Calculated properties

| Compound | Symmetry | System | Theory | ⟨d(O–Si)⟩ over 2 Si neighbors of the defect O [Å] | Total magnetic moment (spin contribution) [μB] |
|---|---|---|---|---|---|
| 4H-carborundum | P63mc, no. 186 | Ga substitutional on Si complexed with an O substitutional on C, polytype 4H, defect charge 0, local symmetry C1 | DFT-r2SCAN | 1.769 | 1 |